DFT results

With DFT-HSE06, we obtain for a Ti–Ga defect pair (Ti_Si–Ga_Si) in 4H-silicon carbide (4H polytype, charge 0, spin 1/2, on the hexagonal site of Si and the quasi-cubic site of Si, about Cs symmetry, nucleus: Ti with 4 C at 1.97 to 2.01 Å, part of the defect, 3.7 Å from the atom with the most spin) (remark: transition-metal guests' couplings missed their lab check; probably depends on the cell's size) a ⁴⁷Ti principal hyperfine coupling constant (smallest in magnitude) of 0.11 MHz, an intermediate-magnitude principal value of the ⁴⁷Ti hyperfine tensor of 0.30 MHz, a ⁴⁷Ti hyperfine matrix eigenvalue with the largest absolute value of 0.40 MHz and a core-polarization contribution to the ⁴⁷Ti isotropic hyperfine coupling of -0.06 MHz.

Calculations on a Ti–Ga defect pair (Ti_Zr–Ga_Zr) in monoclinic zirconium dioxide (P2_1/c) (charge 0, spin 1/2, about C1 symmetry, nucleus: Ti with 7 O at 1.85 to 2.48 Å, part of the defect, 1.96 Å from the atom with the most spin) with DFT-HSE06 (remark: transition-metal guests' couplings missed their lab check; a lower, rearranged state exists; much of the isotropic part may be the PAW potential's error; the orbital term is left out, and may be large) yield a ⁴⁷Ti principal hyperfine coupling constant (smallest in magnitude) of 4.31 MHz, an intermediate-magnitude principal value of the ⁴⁷Ti hyperfine tensor of 4.62 MHz, a ⁴⁷Ti hyperfine matrix eigenvalue with the largest absolute value of 5.10 MHz and a core-polarization contribution to the ⁴⁷Ti isotropic hyperfine coupling of -1.96 MHz.